r²SCAN with a full core hole predicts that an O atom (neighbours Ga at 1.84 Å (which has 4 O), Zn at 2.02 Å (4 O), In at 2.18 Å (5 O), Zn at 2.20 Å (5 O)) in a-InGaZnO4 model prepared by cooling at 3 K/ps (quenched sample no. 5, free of defects, convolved with a 1 eV broadening function, energies calibrated on the observed peak of ZnO) (remark: not checked against measurements; a learned potential made the glass) has a σ_peak (O K-edge absorption, 1st of 2 peaks) of 1.13 Mb and an O K-edge XAS intensity at the top of peak 2 of 2 (as a cross section) of 0.71 Mb.